Compound & Space group & System & Theory & Remark & Formation energy [eV] \\
\hline
Sr2Cu3ZnSn4 & P-4m2, No. 115 & neutral zinc antisite on the tin site (site 3 of 3), 30-atom cell, μ_i = μ_i(pure element) & DFT-HSE06 & doubtful: it includes the strain energy of another functional's geometry & 0.7 \\
MoCoNi2 & I4/mmm, No. 139 & neutral cobalt antisite on the nickel site, 36-atom cell, μ_i = μ_i(pure element) & DFT-PBEsol & - & 0.2 \\
La3Au8Al3 & P-1, No. 2 & neutral vacancy on the gold sublattice (site 4 of 4), 28-atom cell, μ_i = μ_i(pure element) & DFT-HSE06 & doubtful: it includes the strain energy of another functional's geometry & 1.5 \\
Sc2Ga8Al & P4/mmm, No. 123 & neutral aluminum antisite on the gallium site (site 3 of 3), 44-atom cell, μ_i = μ_i(pure element) & DFT-r2SCAN & - & 0.1 \\
BaSr & P63/mmc & neutral N interstitial, 36-atom cell, Ba-rich & mBEEF & doubtful: it includes the strain energy of another functional's geometry & -1.5 \\
Cd5HgSe4Te2 & Cm & neutral Cd-on-Te antisite (next to 4 Cd), 36-atom cell, from the pure elements & DFT-HSE06 & - & 3.1 \\
Ca2ScPt7P3 & I-4m2, No. 119 & neutral scandium antisite on the platinum site (site 2 of 4), 26-atom cell, μ_i = μ_i(pure element) & r2SCAN+D3(BJ)-ATM & doubtful: it includes the strain energy of another functional's geometry & 0.6 \\
YAuIn & P31m, No. 157 & neutral vacancy on the gold sublattice (next to 6 In and 3 Y), 27-atom cell, μ_i = μ_i(pure element) & r2SCAN+SOC & doubtful: it includes the strain energy of another functional's geometry & 1.8 \\
SrCuP & P-6m2, No. 187 & neutral vacancy on the phosphorus sublattice, 24-atom cell, μ_i = μ_i(pure element) & PET-OMAD-S (machine-learned potential) & - & 3.6 \\
SnGe & P-6m2 & neutral Sn vacancy (site 2 of 3), 36-atom cell, Ge-rich & DFT-r2SCAN & doubtful: a label or description may not fit the structure that was computed & 2.3 \\
HfWO5 & C2/m, No. 12 & neutral interstitial xenon atom, 28-atom cell, μ_i = μ_i(pure element) & DFT-r2SCAN & - & 3.4 \\
anticotunnite Li2S & - & neutral vacancy on the lithium sublattice (3-fold site), 48-atom cell, Li-rich growth conditions & DFT-HSE06 & doubtful: it includes the strain energy of another functional's geometry & 3.7 \\
Ag3MnP2O8 & P-1 & neutral Mn-on-P antisite, 42-atom cell, from the pure elements & DFT-HSE06 & - & 5.1 \\
Sr2Sb2O2S3 & C2/m, No. 12 & neutral vacancy on the oxygen sublattice, 27-atom cell, μ_i = μ_i(pure element) & r2SCAN+rVV10 & - & 4.1 \\
Cs2Li2ThSe4 & C2/m & neutral Se vacancy (4-fold site), 27-atom cell, from the pure elements & DFT-PBEsol & - & 4.4 \\
MnCo2Ga3 & P4/mmm & neutral Mn vacancy, 24-atom cell, from the pure elements & DFT-r2SCAN & doubtful & 0.6 \\
TaNbW2Co8 & P3m1, No. 156 & neutral vacancy on the cobalt sublattice (site 2 of 4), 36-atom cell, μ_i = μ_i(pure element) & SevenNet-0 (machine-learned potential) & - & 1.4 \\
GaAlSb2 & P-4m2 & neutral Sb vacancy (next to 4 Ga), 48-atom cell, from the pure elements & DFT-PBEsol & - & 2.9 \\
PbTi2O5 & Pmmn, No. 59 & neutral vacancy on the titanium sublattice, 32-atom cell, μ_i = μ_i(pure element) & DFT-HSE06 & - & 13.2 \\
CaYPd5Ge2 & P4/mmm, No. 123 & neutral interstitial hydrogen atom, 36-atom cell, μ_i = μ_i(pure element) & DFT-PBEsol & - & -0.1 \\
HgZnSSe & Cm, No. 8 & neutral sulfur antisite on the selenium site (site 3 of 3), 48-atom cell, μ_i = μ_i(pure element) & vdW-DF & doubtful: it includes the strain energy of another functional's geometry & -0.6 \\
Co5Ni4 & I4/mmm, No. 139 & neutral vacancy on the cobalt sublattice (next to 8 Co and 4 Ni), 27-atom cell, Co-rich growth conditions & DFT-r2SCAN & - & 1.7 \\
In6GaP6Sb & Cm, No. 8 & neutral gallium antisite on the indium site (site 1 of 6), 42-atom cell, μ_i = μ_i(pure element) & WC & doubtful: it includes the strain energy of another functional's geometry & -0.2 \\
CuSbSnS4 & Imma & neutral S interstitial, 28-atom cell, from the pure elements & DFT-r2SCAN & - & 1.1 \\